Simulation summary

When HfCl4 adsorbed on a full inhibitor layer of butanethiol (bound by BuSH + OH* → C4H9S* + H2O; 3.1 per nm²) on non-crystalline Ta2O5 with 4.7 surface OH groups per square nanometer (slab cell with a surface area of 1.27 nm²) is calculated with ωB97M-V//r2SCAN+rVV10 (remark: not checked against measurements; one patch of a glass that a learned potential made; the slab has a lower form), the molecular adsorption energy (negative if bound) is -1.71 eV. When CH3O(ads) on Mo5Si3(110) with Si termination is calculated with rev-vdW-DF2, the net charge of the adsorbed species by Bader analysis is -0.56 e, the adsorption-induced work function change at a coverage of one adsorbate per 1.01 nm² is -0.38 eV and the ω_max of the adsorbate (harmonic) is 3001 1/cm. When the bond scission of adsorbed BHI that gives BI* and H* on molybdenum (321) is calculated with r2SCAN+rVV10//rev-vdW-DF2 (remark: not checked against measurements), the reaction energy E_rxn, non-interacting separate adsorbates is -0.18 eV. When a surface Zn atom (bonded to 5 O; 1.3 Å below the adsorbate-free surface's top heavy atom) beside the adsorbed product of the step O-H* + O-GaMe2* → (O)2GaMe* + CH4 (earlier: GaMe3 binds at O-H and loses Me as CH4) on amorphous InGaZnO4 with 6.9 OH per nm² (coverage 0.86 per nm²) is calculated with r2SCAN ΔSCF on r2SCAN+rVV10 geometries (remark: its lab check passed, but had no case like this; one small patch, and a learned potential made the glass; the surface is metastable, as it has a lower form; its calibration, in a metal, may not carry over; the product may have lower forms), the BE(Zn 2p3/2) relative to E_vac of the surface prior to adsorption (single-line experimental calibration) is 1026.05 eV. We ran harmonic transition-state theory on RPBE//rev-vdW-DF2 on the reaction CH3CH2OH* + F* → CH3CH2O* + HF* on W(110) and found that its log10 of the reverse rate coefficient in s⁻¹ per surface site at 300 °C, for unit coverages of the reacting species is 10.3. We ran ωB97M-V//ωB97X-D3(BJ) on the gas-phase dissociation GaH2Ph⁻ → GaHPh⁻ + H (remark: not checked against measurements) and found that its E_diss at 0 K is 2.44 eV. We ran ωB97M-V//ωB97X-D3(BJ) on the gas-phase dissociation SiCl2(NCMe)⁺ → SiCl(NCMe)⁺ + Cl (NCMe: acetonitrile) (remark: not checked against measurements) and found that its E_diss at 0 K is 2.62 eV. We ran PBEsol ΔSCF on r2SCAN+rVV10 geometries on a surface Ru atom (bonded to H, 6 Al and 4 Ru, and to C of the adsorbate; 0.1 Å above the adsorbate-free surface's top heavy atom; one of 2 alike) beside intact adsorbed (2,4-dimethylpentadienyl)(ethylcyclopentadienyl)ruthenium on pristine RuAl (110) facet (adsorption density 1.00 nm⁻²) (remark: its lab check passed, but had no case like this; partly dissociated, with a bond stretched by over 18%) and found that its Ru 3d5/2 CLS relative to the substrate component is 0.11 eV. We ran HSE06+rVV10 on r2SCAN+rVV10 geometries on Ir adatom on freestanding perfect graphene, biaxially stretched by 4% (remark: the same calculation in r2SCAN+rVV10 missed its lab check) and found that its depth of the deepest binding site below the free-atom energy (positive if bound) is 1.55 eV and its transition-state energy for penetration relative to the free atom is 3.31 eV. When monoclinic (P21/c) HfO2 with uncompensated vacancies on 6.25% of the O sites (stress-free, Hf32O60 cell) is calculated with DFT-r2SCAN (remark: not checked against measurements), the relative energy with respect to the ferroelectric Pca2_1 phase is -47.3 meV per formula unit. When the gas-phase dissociative electron attachment e⁻ + AcOMe → CH3C(O)OCH2 + H⁻ (parent molecule: methyl acetate) is calculated with B2GP-PLYP-D3(BJ)//ωB97X-D3(BJ) (remark: not checked against measurements; a structure keeps a stray imaginary mode), the thermochemical threshold at 0 K is 3.60 eV. We ran transition-state theory on ωB97M-V//r2SCAN+rVV10 on the reaction Hacac → acac* + H* (by O-H scission; Hacac = acetylacetone (enol)) on amorphous MoO3 with an OH density of 4.1 nm⁻², as a model of native Mo oxide (10 Pa gas pressure, 1.46 nm² cell) (remark: r2SCAN+rVV10 missed its lab check on sticking probabilities; a structure isn't fully relaxed; one patch of a glass that a learned potential made; with estimated vibrations) and found that its log10 of the forward rate constant from the adsorbed state (s⁻¹) at 250 °C is 8.8. We ran r2SCAN on HSE06 geometries on interstitial Ga in zinc-blende GaP (space group F-43m) (charge 0, spin 1/2, about Cs symmetry, nucleus: P with 4 Ga at 2.36 to 2.38 Å, 3.45 Å from the atom with the most spin, mean of 2 alike) (remark: this charge is never the stable one; the state is in doubt; the isotropic part lacks core polarization) and found that its isotropic ³¹P hyperfine coupling constant is 63.6 MHz and its b(³¹P) (A∥ = a + 2b) is 3.00 MHz. When the reaction Si-C + H2O → Si-OH + H-C of one molecule with one Si-C bond in a-SiBCN (8 at.% H, Si28B24N54C8H10 supercell) (at one 1.97 Å bond picked for a low product, with the attacked Si bonded to 3 N and 1 C, and the leaving C to 4 Si at angles of 94°, 115° and 116° to the bond) is calculated with r2SCAN+rVV10 (remark: this method missed its lab check on reaction energies; the glass is a bond-switching model; other bonds change too; this glass's gap and easiest reactions may be those of defects; the molecule splits at another bond first), the reaction energy relative to the gas-phase molecule and the pristine glass (negative = exothermic) is -1.57 eV. When an O vacancy near the interface of amorphous HfO2 on amorphous InGaZn4O7 (2.7 Å into the amorphous InGaZn4O7 from interface 1) is calculated with TASK (remark: one site in one model; a metastable level in HSE06; the glass itself may hold the carrier; the same calculation in HSE06 missed its lab check), the E(+1/0) − E_V, with E_V of amorphous InGaZn4O7 is 1.30 eV. When the reaction toluidine → C7H8N* + H* (by N-H scission, with the H going to the surface's N; toluidine = p-toluidine) on TiN(100) (clean surface) (slab cell with a surface area of 1.16 nm²) is calculated with rev-vdW-DF2//r2SCAN+rVV10 (remark: r2SCAN+rVV10 missed its lab check on barriers), the transition-state energy relative to the adsorbed state is 0.92 eV and the saddle-point energy relative to the isolated reactants is -0.38 eV.